- Co2AsO6 (Pnnm): r2SCAN+U net magnetization 0.11 μB per atom
- diarsenic trioxide (F-43m): r2SCAN+D4 net magnetization 0.00 μB per atom
- CsMnHfF7 (Amm2): r2SCAN+U net magnetization 0.00 μB per atom
- PaCl4F (I4/m): DFT (r2SCAN) net magnetization 0.00 μB per atom
- UPdBa2O6 (I4/m): r2SCAN+rVV10 net magnetization 0.00 μB per atom
- Cr2RbF6 (P4122): r2SCAN+U (remark: the magnetic order is undecided) net magnetization 0.78 μB per atom
- PdSi2Se5 (Amm2): optB86b-vdW net magnetization 0.00 μB per atom
- Si2N2H3Cl13 (P1): PBE+D3 net magnetization 0.00 μB per atom
- Cs5Pb2F9 (R32): DFT (r2SCAN) net magnetization 0.00 μB per atom
- Al4PdLa (Pmma): DFT (r2SCAN) net magnetization 0.00 μB per atom
- MnLaSrO4 (I4mm): r2SCAN+U+rVV10 (remark: the magnetic order is undecided) net magnetization 0.57 μB per atom
- Ni6MgNa2O14 (C2): r2SCAN+rVV10 net magnetization 0.00 μB per atom